{"compound": "Mg3ZnO4", "space_group": "Pm-3m", "method": "optB88-vdW", "volume [Å³/atom]": 9.8}